indium tungsten oxide InW$_3$O$_9$ (P6mm)
functional: r2SCAN+U
Re ε$_r$ at 633 nm wavelength: 3.8
imaginary part of the dielectric constant at a wavelength of 633 nm: 0.19

ZrPt2Zn (Pmmn)
functional: DFT-r2SCAN
Re ε$_r$ at 633 nm wavelength: 4.7
imaginary part of the dielectric constant at a wavelength of 633 nm: 22

Zr$_4$GeC$_2$ (Cmcm)
functional: DFT-r2SCAN
Re ε$_r$ at 633 nm wavelength: 8.0
imaginary part of the dielectric constant at a wavelength of 633 nm: 14

yttrium iron silicide Y$_2$FeSi (Amm2)
functional: DFT-r2SCAN
Re ε$_r$ at 633 nm wavelength: 3.1
imaginary part of the dielectric constant at a wavelength of 633 nm: 16